Calculated properties

HSE predicts that monoclinic Cd$_3$TeO$_6$ (P2$_1$/c) has an electronic contribution to the dielectric constant of 4.13, a lowest optical phonon frequency ω$_{opt}$(Γ) of 60 cm-1 and a max. Gamma-point phonon frequency (incl. LO/TO splitting) of 745 cm-1.

r2SCANh predicts that cubic lanthanum gallium oxide (La$_3$Ga$_5$O$_{12}$) (Ia-3d) has an electronic contribution to the dielectric constant of 3.81, a lowest optical phonon frequency ω$_{opt}$(Γ) of 84 cm-1 and a max. Gamma-point phonon frequency (incl. LO/TO splitting) of 713 cm-1.